Crystal	Symmetry	Theory	Mean distance from the Ba site to its 10 nearest neighbours [Å]
BaCa3Ge4O12	Pm	PBEsol	2.681